First-principles data

DFT-PBEsol gives Y2Cu8Al3Ga (P-4m2) a ΔH_f of -0.34 eV atom⁻¹.
DFT (LDA) gives the (010) surface of ZrTi5C6 (C2/m) (13.9 Å film) a vacuum work function of 4.25 eV.
DFT-PBEsol gives Co4CuAg5Al4 (P-1) (remark: doubtful: the cell and its end members may not have kept one structure) an energy of mixing ΔE_mix (reference states: Co2Ag3Al2 and Co2Cu3Al2, both in space group C2/m) of 31.64 meV/atom.
r2SCAN+D3(BJ) predicts that Hf2TaSe4Te2 (P3m1) has a lattice parameter a of 3.733 Å and a unit cell dimension c of 19.28 Å.
DFT-r2SCAN gives the (100) surface plane of KNa2P (Pmmn) (slab thickness = 9.8 Å) an ionization energy of 3.13 eV.
DFT-PBEsol gives neutral zirconium on the strontium site (ZrSr) in Sr2ZrAlO6 (Fm-3m) (supercell of 30 atoms) a density of states within about 0.4 eV of the Fermi energy of 0.414 states/eV per atom.
DFT-HSE06 predicts that Br substituting for O (site 2 of 2) in MgSiO3 post-perovskite (Cmcm) (1 in 36) has a calculated largest spacing between adjacent energy levels near the Fermi level of 5.881 eV and a calculated E_LUMO − E_HOMO of 0.000 eV. When undoped MgSiO3 (enstatite, Pbca) is measured, the band gap is 8.8 eV (300 K, normal-incidence specular reflectance).
rev-vdW-DF2 gives a free-standing 2D crystal of TaS2H (R3m) (4L) (remark: doubtful) an ionization energy of 6.39 eV.
DFT-HSE06 gives RbNbAsO5Cl (P4/nmm) a ΔH_f of -2.03 eV atom⁻¹.
PET-OMat-S (machine-learned potential) predicts that In substituting for Co in Co (Fm-3m) (1 in 27) has a ΔE_sub of 0.83 eV.
DFT-r2SCAN gives a substitutional titanium impurity at the indium site (TiIn) in thortveitite-type indium pyrosilicate (1 of 8 replaced) a ΔE_sub of -2.89 eV.
DFT-HSE06 gives the (11-20) surface plane of IrCo2Ni (P-6m2) (slab thickness = 6.5 Å) a calculated electronic band gap of 0.00 eV.
DFT-PBEsol predicts that the (010) surface plane of BaSnS3 (Pnma) (slab thickness = 5.9 Å) has an electron affinity χ of 3.85 eV.
DFT-PBEsol predicts that a neutral gallium self-interstitial (Ga_i) in LaIr2GaGe (P4/nmm) (supercell of 30 atoms) has a density of states within about 0.4 eV of the Fermi energy of 0.453 states/eV per atom.
DFT-PBEsol predicts that a (110) thin film of MoIr (approximately 10 Å thick, {100} in cubic notation, with cobalt replacing the outermost iridium) has a mean nearest-neighbour (NN) spacing of 2.585 Å, a thickness t measured between outermost atomic centres of 7.421 Å and a nearest-neighbour distance from a substitution site to the rest of the slab of 2.524 Å.
DFT-HSE06 predicts that a substitutional phosphorus impurity at the nitrogen site (PN) in Ge2N2O (Cmc2_1) (12.5% P-doped) has a calculated largest spacing between adjacent energy levels near the Fermi level of 3.849 eV and a calculated E_LUMO − E_HOMO of 3.849 eV.